First-principles data

1. Ge3(PO4)F3 in R3, (10-10) surface plane, terminated by Ge (out of Ge2O) over F (out of GeF), O, half a layer of F and PO and, on the other side, terminated by half a layer of F over Ge (out of GeF), GeO (out of Ge2O) and O: r²SCAN filled surface-state level above Ev 0.36 eV, tensile surface stress averaged over both faces and all in-plane directions -0.3 N/m
2. FeHfSbO6 in P42nm, (100) surface plane, terminated by 3 O over FeHfSb: r2SCAN+U computed Eg,surf 2.02 eV
3. La4MnSe7 in Cm, (010) surface, ending in La4MnSe7 over La4MnSe7: r2SCAN+rVV10 surface energy 0.77 J/m²
4. Ca5MgTe6 in C2/m, v_Ca, 2a position with (x, y, z) = (0, 0, 0): r2SCAN+rVV10 with HSE06 band edges ε(1−/2−) − Ev 0.42 eV, Ec − ε(1−/2−) 1.95 eV
5. Y(NO3)3 (yttrium trinitrate) in P21/c, (100) surface plane, terminated by O over O and N: r2SCAN+rVV10 cleavage energy Ecl 15.5 meV/Å², mean tensile surface stress (τ11 + τ22)/2 0.0 N/m
6. Ca8AsP3I4 in R-3m, Pr_Ca, 6c site (0, 0, 0.27): HSE (remark: further charges may be stable; 4f levels left out) ε(1+/0) − Ev 2.11 eV, donor ionization energy (1+/0) 0.15 eV
7. AgZn2AlSe4 in I-42m, Sr on Ag's site: r2SCAN with HSE06 band edges ε(1+/0) − Ev 2.19 eV, donor ionization energy (1+/0) 0.02 eV
8. Cu2CdSiSe3S in Pmn21, random solid solution: r²SCAN alloy mixing energy E_mix 4.6 meV per atom, mixing enthalpy interaction parameter 0.049 eV per shared site, theoretical density 5.17 g/cm^3, relative volume of mixing ΔV_mix/V_Vegard -0.1 %
9. Mg2ZnSeS2 in Cmc21, N_S: HSE ε(3+/0) − Ev 0.38 eV, Ec − ε(3+/0) 3.43 eV, acceptor ionization energy (0/1−) 0.71 eV, Ec − ε(0/1−) 3.10 eV
10. NpRu2 in Fd-3m, (100) surface, ending in half a plane of Np over 2 Ru: r²SCAN workfunction 3.59 eV
11. BiTeI (bismuth tellurium iodide) in P21/m, H_i, growth conditions giving the lowest defect formation energy: r2SCAN+rVV10 with HSE06 band edges (remark: further charges may be stable) E_form (EF at midgap) 1.67 eV
12. CaC2S2O6F6 in R-3: HSE computed Eg (1L) 8.49 eV
13. LiYbSb in Pnma, dilute limit of Mn doping: r²SCAN (remark: it replaces Yb; with a chemical potential of -1.77 eV for the replaced atom) solution energy referenced to the solute's elemental chemical potential 0.46 eV
14. Hf2N2S in Immm, (101) surface plane, terminated by Hf over N, from the bulk band edges: HSE EA 1.23 eV
15. β-hafnium molybdate in C2/c, Hf_i, growth conditions giving the lowest defect formation energy: r2SCAN with HSE06 band edges formation energy at the VBM for charge state +4 -8.51 eV, formation energy at the VBM for charge state +3 -5.80 eV, formation energy at the VBM for charge state +2 -3.07 eV, formation energy at the VBM for charge state +1 0.15 eV, formation energy at the VBM for charge state 0 3.63 eV, formation energy at the VBM for charge state -1 7.53 eV
16. Nb3Te in Pm-3n, (111) surface, ending in half a plane of Nb over Te: r²SCAN workfunction 3.65 eV